Calculated properties

Calculations on a complex of an Al-for-Hf substitution and H in an interstitial position in monoclinic HfO₂ (charge -1, spin 1/2, about C1 symmetry, nucleus: Hf with 7 O at 2.07 to 2.23 Å, 3.26 Å from the atom with the most spin) with r²SCAN on HSE06 geometries (remark: this charge is never the stable one) yield an atomic spin population (Voronoi partitioning) of 0.137 electrons.
With r²SCAN+rVV10, we obtain for a Cl atom (bonded to Al of the surface) of reacted TiCl4 (split into Cl3Ti (on Al and O) and Cl (on Al)) on pristine am-Al₂O₃ surface (coverage 0.90 × 10¹⁴ cm⁻²) (remark: one small patch, and a learned potential made the glass; other products may be lower) an interatomic distance of the Cl-Al bond (adsorbate to substrate) of 2.22 Å and a z − z(top heavy atom of the adsorbate-free surface) of 0.4 Å.
Calculations on the Σ39 (752)[-111] symmetric tilt grain boundary in fcc Rh with r²SCAN (remark: this method missed its lab check) yield a grain boundary energy per unit area of 1.557 J m-2 and an areal excess volume of 0.28 Å.
Calculations on cobalt diffusion in bulk face-centered cubic copper with PBEsol (remark: the same calculation in r2SCAN missed its lab check) yield a vacancy-mediated migration barrier of substitutional Co on Cu sites, as an Co–vacancy pair of 1.11 eV.
Calculations on an interstitial H atom in the subsurface layers of the Ni/Si-terminated NiSi(010) slab (axes b < a < c, 1.7 H atoms/nm², most stable site 2.15 to 4.3 Å deep) with rev-vdW-DF2 (remark: this method missed its lab check on pure metals) yield a dissociative absorption energy of gaseous H₂ per H atom (negative for exothermic uptake) of 0.93 eV and a relative energy vs. surface H of 1.34 eV.
With BEEF-vdW on rev-vdW-DF2 geometries, we obtain for an ordered monolayer of the phosphonic acid C12H27O3P (R-PO(OH)2 → RPO3* + H2, R = dodecyl) on bare Mo(110) surface (remark: not checked against measurements; a small difference, which magnifies errors) a grafting energy per additional molecule between grafting densities of 3.58 and 4.09 nm⁻² (negative = favourable) of -2.2 eV and a grafting energy per additional molecule between grafting densities of 4.09 and 4.77 nm⁻² (negative = favourable) of -3.0 eV.
Calculations on the N_O defect in melt-quenched amorphous InGaZnO₄ (quench rate: 270 K/ps) (on a fourfold-coordinated O site with Ga (1.83, 1.99 Å) and In (2.21, 2.45 Å) neighbors in the defect-free host) with DD-PBE0 (remark: a learned potential made the glass; not checked against measurements, and a related check on crystals missed; a single hole may be bound too weakly; one site in one model; may include the glass's own relaxation) yield an E_CBM - E(0/+) of 1.46 eV, an E_CBM - E(−/0) of 1.51 eV, an E(0/+) - E_VBM of 1.84 eV and an E(−/0) - E_VBM of 1.79 eV.
With r²SCAN ΔSCF on HSE06 geometries, we obtain for a C atom (bonded to 4 Si at 1.85 to 1.88 Å; 4.0 Å into the 4H-SiC from the interface at the Si face (0001) of 4H-SiC) in a stack of SiO₂/4H-SiC stack with (0001) and (000-1) interfaces (remark: atoms' shifts narrowly missed their lab check; one small model of the interface) a C 1s chemical shift from the average binding energy in the bulk-like region of the 4H-SiC of -0.29 eV.
With r²SCAN, we obtain for the (21-34) twin interface in WC with the WC-type structure (remark: not checked against measurements; may not be converged) a separation energy of 4.78 J m-2.
Calculations on a freestanding (100)-oriented tetragonal ZrO₂ (P42/nmc) thin film with a thickness of 8 cation layers (top and bottom surfaces each with 3 O swapped for as many NH per 37 Å², Miller indices of the 3.6 × 3.6 × 5.2 Å cell) with r²SCAN+rVV10 (remark: not checked against measurements) yield a bulk energy of the parent phase with respect to monoclinic P21/c bulk of 60.9 meV per cation.
Calculations on the reaction Ru(tmm)(CO)3 → Ru(tmm)(CO)2* + CO (Ru(tmm)(CO)3 = tricarbonyl(trimethylenemethane)ruthenium) at a full inhibitor layer of butanethiol (bound by BuSH + OH* → C4H9S* + H2O; 5.6 per nm²), less one molecule per cell, on Cu2O(100) with 5.6 bridging OH per nm² (a model of copper's native oxide) (1.43 nm² cell) with r²SCAN+rVV10 (remark: not checked against measurements; from a constrained structure, not a true saddle) yield an ETS relative to the separated reactants of 3.24 eV, an activation energy Ea referenced to the adsorbed state of 3.78 eV and a shift of the transition-state energy by the inhibitor, inhibited less uninhibited surface, each at its best site of 2.77 eV.
With ωB97M-V//ωB97X-D3(BJ), we obtain for gas-phase negative ion formation via e⁻ + IrO₂Cl → IrO₂⁻ + Cl (remark: not checked against measurements) a minimum energy thermochemically required for the reaction at 0 K of -0.18 eV.
With RPBE//rev-vdW-DF2, we obtain for the reaction Ti(N(CH3)2)3(Cp)* → Ti(N(CH3)2)3* + (Cp)* on Si-terminated C54-TiSi2(111) (remark: this method puts whole depositions too far uphill; the surface itself rearranges) an energy change of the surface reaction, each species adsorbed on its own of 0.00 eV.
With r²SCAN+rVV10//rev-vdW-DF2, we obtain for the reaction Ru(Me-amd)2(CO)* → Ru(Me-amd)2* + CO* on Ru(0001) (Me-amd: N,N'-dimethylacetamidinate) (remark: this method puts whole depositions too far uphill) an energy change of the surface reaction, each species adsorbed on its own of -0.15 eV.
With RPBE//rev-vdW-DF2, we obtain for CH₃CCH* → CH₃CC* + H* on the Al-terminated Al₃Ti(110) surface an activation barrier relative to the adsorbed reactant of 0.76 eV and a transition-state level on the energy profile, with the gas-phase reactant as zero of -0.33 eV.
Calculations on an O atom (bonded to 2 In and 2 Zn at 1.95 to 2.17 Å) in amorphous phase of In-Ga-Zn-O with 3:1:2 cation stoichiometry (defect-free quenched configuration #7) with r²SCAN (remark: such values missed their lab check; a learned potential made the glass) yield an oxygen-17 quadrupolar coupling C_Q of 1.54 MHz and an EFG asymmetry parameter η of 0.26.